Q: What does r²SCAN+rVV10 give for a surface O atom (bonded to 2 Ti, and to Hf of the adsorbate; level with the adsorbate-free surface's top heavy atom; one of 2 alike) beside the adsorbed product of the step HfCl4 → HfCl3* + Cl* on clean (110) face of TiO2 in the rutile structure (adsorption density 0.87 nm⁻²) (remark: the product may have lower forms)?
A: The shortest O–Ti bond length is 1.94 angstrom, the longest O–Ti bond length is 2.05 angstrom and the oxygen–hafnium bond distance to the adsorbate is 2.03 angstrom.